Simulation summary

| Compound | Symmetry | lab value | Method | Result |
|---|---|---|---|---|
| surface of NC–Si–CH2–Si–H dimers at an applied strain of −1% | - | - | VASP (PBE, half hole) | Si 2p shift of the right atom 0.28 eV |
| Li2PbF6 | P-31m | - | r²SCAN+rVV10 | energy of formation -2.67 eV per atom |
| intermetallic BaPr4Ni5 | Cmcm | - | r2SCAN | energy of formation -0.17 eV per atom |
| intermetallic Y3Rh2ZnSn3 | P-62m | - | r2SCAN | net moment 0.00 μB per atom |
| YSnI | R-3m | - | r²SCAN+rVV10 | calculated band gap 0.00 eV |
| BiZnO2Cl(001) surface | P2_1/m | - | r²SCAN+D4 | ionization potential 6.84 eV |
| strontium cadmium bromide SrCd2Br6 | C2/m | - | rev-vdW-DF2 | energy of formation -1.28 eV per atom |
| CuAu-ordered copper aluminum selenide | - | CuAlSe2 (I-42d): electronic permittivity 6.3 (298 K, from refractive index squared) | r2SCAN | electronic permittivity by r2SCAN 6.80 |
| YRu2SiC | Cmcm | - | r2SCAN | energy of formation -0.70 eV per atom |
| tetragonal lead(II) titanate | - | - | HSE06 | calculated least direct gap 3.58 eV |
| BaTa2O3(AsO4)2 | R-3m | - | DD-r²SCANH with spin-orbit coupling | calculated band gap 5.69 eV |
| Ba4Pd11Cd2H2 | R-3m | - | r2SCAN | energy of formation -0.51 eV per atom |